3C-SiC:SV⁰ (cap: C, side: Ge, back: Ge) at an applied strain of (−2, +2, +2)% was studied in r²SCAN energies of spin-polarised determinants, where its E_singlet − E_triplet equals 0.11 eV.
Within r²SCAN broken-symmetry total energies, NV⁻ in diamond at (+0.5, +0.5, 0)% strain, 0.55% ¹³C is found to have an E_singlet − E_triplet of 0.29 eV.